Simulation summary

When Cl at a subsurface interstitial site of Sc-terminated ScSi(010) (c shortest, b longest, 1.7 Cl atoms per nm², ground-state site at depth from 2.15 to 4.3 Å) is calculated with rev-vdW-DF2 (remark: metastable, as a structure with a displaced host atom lies over 1 eV lower), the height of Cl above the clean surface's top atoms is -3.78 Å, the distance from Cl to the nearest Sc is 2.38 Å, the distance from Cl to the nearest Si is 2.61 Å and the Bader charge of Cl is -0.99 e.
We ran rev-vdW-DF2 on subsurface interstitial Cl under the Si/Ti-terminated Ti5Si3(0001) surface (2.1 Cl atoms/nm², most stable site up to 2.15 Å deep) (remark: run without spin, though it may be magnetic) and found that its height of Cl above the clean surface's top atoms is -1.25 Å, its distance from Cl to the nearest Ti is 2.34 Å and its Bader charge of Cl is -1.09 e.